{"formula": "AlN(101̄0) with all Al on-top sites singly occupied by NH₂ and all N on-top sites by H", "case": "band of the Al-N stretch of NH2 bonded to Al (mixed with the motion of the slab's own bonds; rock of NH2 bonded to Al; 5 modes per cell) at the reacting site after the step N-H* + HfCl4 → N-HfCl3* + HCl, 0.9 nm² cell", "xc": "r²SCAN+rVV10", "remark": "noisy force constants; the product may have lower forms", "longitudinal Cartesian force constant between the bonded atoms [eV/Å²]": 16.3, "share of the assigned vibration in the band [%]": 63}
{"formula": "hydroxylated α-cristobalite SiO₂(101) (single silanols, 4.9 OH/nm²)", "case": "band of the O-H stretch of hydrogen-bonded OH bonded to Si (one mode per cell) at the reacting site before the step Y-O-H* + HfCl4 → Y-O-HfCl3* + HCl (earlier: YCp3 binds at O-H and loses Cp as CpH, then H2O replaces the grafted group's Cp with OH, releasing CpH (twice)), 1.6 nm² cell", "xc": "r²SCAN+rVV10", "remark": "one OH had gained or lost an atom beforehand, which the equation doesn't show; noisy force constants", "longitudinal Cartesian force constant between the bonded atoms [eV/Å²]": 46.4}